formula, symmetry, method, remark, enthalpy of mixing ΔH_mix from the P3121 end members LaGaN2 and YGaN2 [meV atom⁻¹]
monoclinic lanthanum yttrium gallium nitride (LaY2Ga3N6), "C2, monoclinic", WC, doubtful: it includes the strain energy of another functional's geometry, -4.566
monoclinic lanthanum yttrium gallium nitride (La2YGa3N6), "C2, monoclinic", vdW-DF, doubtful: it includes the strain energy of another functional's geometry, 4.444